Relaxed structures from a DFT study of a vacancy of Be next to a vacancy of Be in BeO (P63mc)

They can include metastable forms and reference structures, such as a clean host or a free molecule. Learned potentials proposed many of the starting structures, and made any amorphous part.

A periodic cell (Be148O150, charge -2, net moment 2 μB), relaxed in HSEsol:
298
Lattice="13.3585 0 0 -6.6792 11.5688 0 0 0 13.0094" pbc="T T T"
Be -0.001 1.54 0.009
Be 2.681 1.545 0.005
Be 5.346 1.544 0.002
Be 8.011 1.548 0.002
Be -1.336 3.855 0
Be 1.334 3.855 0.003
Be 4.007 3.868 0.001
Be 6.678 3.871 0.001
Be 9.348 3.858 0
Be 5.338 6.181 0.017
Be -1.333 8.478 0.001
Be -5.288 10.799 0.044
Be -2.666 10.789 0.002
Be 5.244 10.763 0.041
O 0.003 1.544 1.646
O 2.674 1.544 1.642
O 5.342 1.544 1.641
O 8.009 1.548 1.643
O 10.685 1.544 1.64
O -1.336 3.855 1.64
O 1.334 3.85 1.644
O 4.007 3.855 1.641
O 6.678 3.858 1.64
O 9.35 3.855 1.641
O -2.672 6.17 1.638
O -0.002 6.168 1.639
O 2.668 6.16 1.644
O 5.343 6.165 1.64
O 8.014 6.171 1.64
O -4.002 8.487 1.641
O -1.337 8.486 1.644
O 1.33 8.484 1.642
O -5.333 10.806 1.65
O -2.67 10.799 1.642
O -0.003 10.8 1.641
O 2.662 10.805 1.645
O 5.338 10.807 1.655
O 4.003 8.484 1.814
O 6.684 8.508 1.786
Be 2.711 7.733 2.144
Be 7.974 7.74 2.142
Be 5.34 7.77 2.114
Be 1.335 0.769 2.175
Be 4.009 0.77 2.168
Be 6.681 0.769 2.165
Be 9.349 0.759 2.162
Be 12.019 0.759 2.171
Be 0 3.085 2.169
Be 2.674 3.091 2.168
Be 5.343 3.093 2.165
Be 8.011 3.089 2.166
Be 10.684 3.083 2.165
Be -1.336 5.403 2.163
Be 1.344 5.407 2.162
Be 4.009 5.422 2.163
Be 6.674 5.421 2.162
Be 9.34 5.409 2.16
Be -2.679 7.717 2.161
Be 0.012 7.717 2.159
Be -4.012 10.014 2.171
Be -1.332 10.024 2.165
Be 1.349 10.017 2.158
Be 4.004 9.979 2.152
Be 6.663 9.994 2.171
O 1.339 0.779 3.814
O 4.008 0.773 3.809
O 6.677 0.773 3.808
O 9.346 0.779 3.81
O 12.022 0.784 3.815
O -0.002 3.087 3.811
O 2.672 3.085 3.809
O 5.343 3.085 3.808
O 8.014 3.087 3.809
O 10.686 3.088 3.808
O -1.337 5.397 3.807
O 1.33 5.393 3.81
O 4.005 5.395 3.812
O 6.682 5.395 3.811
O 9.353 5.396 3.807
O -2.668 7.712 3.809
O -0.007 7.711 3.809
O 2.645 7.699 3.839
O 8.036 7.705 3.832
O -4.006 10.028 3.814
O -1.337 10.028 3.809
O 1.333 10.027 3.811
O 4.005 10.054 3.843
O 6.68 10.055 3.843
O 5.35 7.695 3.862
Be -0.003 1.543 4.337
Be 2.672 1.545 4.337
Be 5.344 1.544 4.334
Be 8.015 1.544 4.333
Be 10.684 1.543 4.334
Be -1.338 3.858 4.334
Be 1.335 3.859 4.335
Be 4.008 3.864 4.333
Be 6.679 3.863 4.332
Be 9.35 3.859 4.332
Be -2.674 6.171 4.331
Be 0.001 6.172 4.331
Be 2.669 6.176 4.335
Be 5.344 6.181 4.336
Be 8.015 6.177 4.332
Be -4.01 8.478 4.335
Be -1.335 8.481 4.332
Be 1.338 8.479 4.335
Be 4.008 8.48 4.293
Be 6.676 8.481 4.307
Be -5.349 10.798 4.341
Be -2.673 10.795 4.335
Be 0.004 10.795 4.332
Be 2.675 10.797 4.336
Be 5.338 10.8 4.344
O 0.001 1.545 5.978
O 2.673 1.544 5.977
O 5.342 1.543 5.976
O 8.012 1.544 5.976
O 10.684 1.546 5.977
O -1.337 3.856 5.977
O 1.335 3.854 5.977
O 4.007 3.852 5.975
O 6.679 3.852 5.974
O 9.351 3.855 5.975
O -2.671 6.169 5.974
O -0.002 6.169 5.975
O 2.668 6.163 5.981
O 5.343 6.16 5.985
O 8.017 6.165 5.978
O -4.001 8.486 5.98
O -1.337 8.485 5.975
O 1.328 8.486 5.981
O 4.002 8.486 5.977
O 6.685 8.487 5.981
O -5.337 10.803 5.983
O -2.67 10.8 5.976
O -0.004 10.8 5.975
O 2.663 10.804 5.981
O 5.343 10.805 5.989
Be 1.336 0.772 6.505
Be 4.008 0.771 6.505
Be 6.679 0.771 6.504
Be 9.349 0.77 6.506
Be 12.02 0.771 6.507
Be -0.001 3.085 6.506
Be 2.672 3.086 6.505
Be 5.343 3.086 6.504
Be 8.013 3.085 6.504
Be 10.685 3.084 6.506
Be -1.336 5.4 6.506
Be 1.336 5.4 6.505
Be 4.007 5.399 6.503
Be 6.678 5.399 6.502
Be 9.349 5.4 6.504
Be -2.671 7.713 6.504
Be 0 7.713 6.505
Be 2.674 7.715 6.498
Be 5.34 7.717 6.489
Be 8.012 7.714 6.498
Be -4.006 10.026 6.503
Be -1.335 10.025 6.504
Be 1.334 10.026 6.505
Be 4.003 10.021 6.498
Be 6.678 10.023 6.498
O 1.336 0.774 8.143
O 4.008 0.772 8.144
O 6.678 0.772 8.142
O 9.349 0.776 8.141
O 12.021 0.777 8.141
O -0.001 3.085 8.144
O 2.671 3.083 8.143
O 5.343 3.083 8.142
O 8.015 3.085 8.142
O 10.686 3.085 8.145
O -1.337 5.397 8.144
O 1.331 5.395 8.141
O 4.005 5.392 8.135
O 6.681 5.393 8.135
O 9.354 5.396 8.14
O -2.669 7.71 8.14
O -0.004 7.709 8.14
O 2.668 7.71 8.137
O 5.342 7.712 8.135
O 8.018 7.71 8.137
O -4.004 10.028 8.139
O -1.337 10.026 8.142
O 1.33 10.028 8.137
O 4.003 10.028 8.136
O 6.683 10.027 8.138
Be -0.003 1.541 8.677
Be 2.671 1.543 8.675
Be 5.344 1.543 8.676
Be 8.016 1.542 8.677
Be 10.685 1.54 8.679
Be -1.337 3.856 8.677
Be 1.335 3.858 8.677
Be 4.007 3.859 8.676
Be 6.679 3.859 8.675
Be 9.35 3.857 8.677
Be -2.673 6.17 8.678
Be 0.001 6.171 8.679
Be 2.672 6.171 8.675
Be 5.341 6.169 8.663
Be 8.014 6.169 8.673
Be -4.008 8.481 8.673
Be -1.335 8.481 8.678
Be 1.337 8.483 8.677
Be 4.002 8.484 8.683
Be 6.679 8.477 8.665
Be -5.342 10.796 8.663
Be -2.671 10.795 8.676
Be 0.002 10.795 8.677
Be 2.669 10.795 8.677
Be 5.337 10.795 8.665
O 0.003 1.54 10.311
O 2.672 1.54 10.312
O 5.341 1.542 10.312
O 8.01 1.545 10.309
O 10.687 1.539 10.313
O 1.335 3.849 10.31
O 4.007 3.85 10.31
O -1.336 3.853 10.313
O 6.677 3.853 10.309
O 9.351 3.852 10.31
O -2.673 6.169 10.311
O 0 6.168 10.312
O 2.672 6.153 10.291
O 5.342 6.159 10.281
O 8.013 6.157 10.293
O -3.998 8.491 10.294
O -1.337 8.485 10.308
O 1.325 8.49 10.294
O 4.004 8.485 10.304
O 6.683 8.484 10.298
O -5.338 10.797 10.299
O -2.671 10.799 10.311
O -0.006 10.801 10.309
O 2.655 10.804 10.292
O 5.353 10.801 10.283
Be 1.336 0.767 10.839
Be 4.009 0.769 10.844
Be 6.68 0.769 10.845
Be 12.02 0.756 10.849
Be 0.001 3.082 10.847
Be 2.672 3.087 10.844
Be 5.343 3.088 10.845
Be 8.012 3.086 10.845
Be 10.685 3.08 10.847
Be -1.335 5.401 10.848
Be 4.007 5.409 10.842
Be 6.674 5.409 10.841
Be 5.331 7.723 10.822
Be -4.007 10.017 10.842
Be -1.333 10.023 10.844
Be 1.342 10.02 10.846
Be 6.67 10.009 10.773
Be 9.347 0.76 10.854
Be 1.344 5.403 10.853
Be 9.343 5.402 10.851
Be -2.675 7.715 10.851
Be 0.009 7.717 10.854
Be 2.673 7.711 10.89
Be 8.019 7.707 10.877
Be 3.998 10.023 10.894
O 2.559 7.628 12.425
O 5.375 7.66 12.412
O 8.11 7.66 12.423
O 3.991 10.183 12.424
O 6.68 10.211 12.421
O 1.343 0.767 12.481
O 4.009 0.77 12.482
O 6.673 0.773 12.481
O 9.328 0.804 12.482
O 12.044 0.788 12.482
O 0.001 3.078 12.483
O 2.672 3.078 12.481
O 5.342 3.084 12.481
O 8.007 3.092 12.48
O 10.689 3.082 12.481
O -1.338 5.392 12.48
O 1.32 5.365 12.481
O 4.008 5.391 12.474
O 6.675 5.398 12.474
O 9.359 5.379 12.48
O -2.656 7.713 12.48
O -0.023 7.711 12.481
O -4.002 10.029 12.478
O -1.336 10.029 12.48
O 1.327 10.028 12.473
Be 10.678 1.532 13.008
Be -2.678 6.173 13.003
Be 0.007 6.174 13.003
Be 2.673 6.208 13.002
Be 8.002 6.217 13.001
Be -4.047 8.458 13.003
Be 1.391 8.464 12.999
Be 0.012 10.788 13.008
Be 2.694 10.769 13.001
